Simulation summary

Q: What does SevenNet-0 (machine-learned potential) give for LuTiTaO6 [No. 163]?
A: The formation energy is -3.23 eV per atom.

Q: What does PET-OMat-S (machine-learned potential) give for WTiCrC3 [No. 187] (P-6m2 ordered phase, 14% dissimilar pairs)?
A: The formation energy is -0.14 eV per atom.

Q: What does r²SCAN give for La3Cu2Ga4 [C2/m]?
A: The formation energy is -0.59 eV per atom.

Task: estimate the MACE-MPA-0 (machine-learned potential) result for Pt5Ni7 [No. 47].
Answer: formation energy -0.06 eV per atom

Task: estimate the MS-PBEl result for RhPbS [No. 14] (remark: doubtful: it includes the strain energy of another functional's geometry).
Answer: formation energy -0.31 eV per atom

Q: What does MS2 give for CsLaCdCl6 [No. 149] (remark: doubtful: it includes the strain energy of another functional's geometry)?
A: The formation energy is -2.02 eV per atom.

Task: estimate the GGA-PBEsol result for MnCo3Fe2Ni2 [No. 115] (remark: not the ground state).
Answer: formation energy 0.03 eV per atom

Q: What does GGA-PBEsol give for C6H28N6S6Si2 [No. 2]?
A: The formation energy is -0.37 eV per atom.